First-principles data

r2SCAN gives CrNiP [Pnma] a theoretical energy band gap of 0.00 eV.
HSE06 gives V_Cu in tetragonal chalcocite (copper(I) sulfide) a (0/-1) CTL above the VBM of 0.07 eV and a (0/-1) CTL below the CBM of 1.66 eV.